rev-vdW-DF2//r2SCAN+rVV10 gives C2H6/a-Al2O3 with 7.2 surface OH groups per nm² (coverage 0.90 × 10¹⁴ cm⁻², molecular state) (remark: not checked against measurements; one small patch, and a learned potential made the glass; the surface is metastable, as it has a lower form) an adsorption energy (negative if bound) of -0.28 eV.
PBEsol ΔSCF on r2SCAN+rVV10 geometries gives a Si atom (bonded to 3 H and N, and to O of the surface) of intact adsorbed trisilylamine on amorphous InGaZnO4 with 6.9 OH groups/nm² (surface coverage 0.86 nm⁻²) (remark: its lab check passed, but had no case like this; one small patch, and a learned potential made the glass; the surface is metastable, as it has a lower form; at best metastable, as a reacted form is lower) a Si 2p3/2 binding energy (referenced to the vacuum level of the adsorbate-free surface, calibrated to one measured line) of 105.59 eV.
r2SCAN+rVV10 gives the reaction [CH2O3S]H* + RuO4 → [CH2O3S]ORuO2(OH)* at a full inhibitor layer of methanesulfonic acid (bound by MeSO3H → CH3SO3* + ½ H2; 5.7 per nm²) on clean ruthenium (0001) surface (slab cell with a surface area of 1.57 nm²) (remark: not checked against measurements; the adsorbed precursor is ionized, so this holds only at about one per cell) a reaction barrier from the adsorbed state of 1.31 eV.
LAK + a wind-force scattering model gives the jump of one host Si atom into a neighboring Si vacancy in ruthenium monosilicide (Pm-3m, cubic) (jump vector (1, 0, 0) in fractional coordinates, jump length 2.91 Å) (remark: the same calculation in r2SCAN missed its lab check; the calculated sign isn't robust; its sign is often wrong in transition metals) a wind effective charge–resistivity product K for current along the hop direction (negative if the atom is pushed with the electrons) of -10 μΩ·cm.
LC-ωPBE-D3(BJ)/SMD//B3LYP-D4 predicts that the aqueous cleavage of the Si-Si bond of Si(AsH2)(SiH3)(OH)-SiH3 (a cluster model of silicon with arsenic) by water (3 additional explicit water molecules, pure water, direct pathway without an adduct) (remark: this method missed its lab check) has a Gibbs free energy of the reactant complex relative to the separated reactants at 25 °C of 11.5 kJ/mol, a first-step activation free energy measured from the separated reactants (Si–O formation with Si–Si scission and H transfer, 25 °C) of 122.4 kJ/mol, a G(intermediate) − G(separated reactants) at 25 °C (bond broken, new group on the center) of 106.3 kJ/mol and a ΔG of the product complex vs. separated reactants (25 °C) of -69.6 kJ/mol.
RPBE ΔSCF on r2SCAN+rVV10 geometries predicts that an N atom (in C6H18HfN3; bonded to 2 C and Hf; one of 2 alike) of reacted Hf(NMe2)4 (split into C6H18HfN3 (on Mo and O) and C2H6N (on Mo)) on Mo(110) slab with a p(2×1) array of O adatoms in threefold-coordinated hollows (½ monolayer) (surface coverage 0.89 nm⁻²) (remark: not checked against measurements; other products may be lower; the hole is probably overscreened in this small cell) has a BE(N 1s) + Φ(adsorbate-free surface) − BE(N 1s, N bonded to 2 C and Hf in Hf(NMe2)4 gas) of -0.03 eV.
r2SCAN+rVV10 gives a surface Ru atom (bonded to 6 Al and 4 Ru, and to Zn of the adsorbate; level with the adsorbate-free surface's top heavy atom; one of 2 alike) beside reacted ZnEt2 (split into C2H5Zn (on Ru) and C2H5 (on Ru)) on clean RuAl(110) surface (surface coverage 1.00 nm⁻²) (remark: other products may be lower) a shortest Ru–Al bond length of 2.55 angstrom, a longest Ru–Al bond of 2.60 angstrom, a shortest Ru-Ru bond distance of 2.91 angstrom, a length of the longest ruthenium–ruthenium bond of 3.11 angstrom and a length of the Ru-Zn bond to the adsorbed species of 2.56 angstrom.
scalar-relativistic CCSD(T) gives an isolated neutral P–La atom pair (state: lowest found, energy reference: free atoms) (remark: not checked against measurements) a pair interaction energy at an interatomic distance of 1.1 Å of 108.8 eV, a pair interaction energy at an interatomic distance of 1.2 Å of 73.75 eV, a pair interaction energy at an interatomic distance of 1.3 Å of 49.03 eV, a pair interaction energy at an interatomic distance of 1.4 Å of 31.67 eV, a pair interaction energy at an interatomic distance of 1.5 Å of 19.77 eV and a pair interaction energy at an interatomic distance of 1.8 Å of 2.654 eV.
HSE06 + Boltzmann transport with a constant mean free path gives cubic Laves phase W2Hf (r2SCAN-relaxed structure) (remark: the same calculation in r2SCAN missed its lab check; the mean Hall coefficient's sign depends on the scattering that is assumed) a low-field Hall coefficient R_0 at T = 295 K of -3.57 ×10⁻¹⁰ m³/C.
HSE06 hybrid DFT predicts that substitutional Zn on the Hf site (Zn_Hf) in HZO (P21, monoclinic) (alloy with ordered site occupancies) (remark: the host's gap may be too narrow) has a (0/2−) transition level above the valence band of 1.41 eV and a (0/2−) transition level below the conduction band of 4.34 eV.
HSE06 on r2SCAN+rVV10 geometries predicts that an unsupported (010) nanosheet comprising 6 cationic layers of orthorhombic Pca21-ZrO2 (top and bottom surfaces each with 3 adsorbed H2O per 27 Å² cell, polar direction c) (remark: not checked against measurements) has an excess energy over the bulk monoclinic (P21/c) polymorph and free H2O molecules at 0 K of -29.7 meV per cation and an energy of the parent bulk crystal relative to the bulk monoclinic (P21/c) phase of 62.7 meV per cation.
HSE06 hybrid DFT predicts that wurtzite Al0.67Sc0.33N co-doped with Mg (8.33% of cation sites) and Si (8.33% of cation sites) (cell and ions relaxed to zero stress, single Al24Sc16Si4Mg4N48 SQS cell) (remark: this method missed its lab check) has a calculated energy gap (counting any defect levels) of 3.90 eV.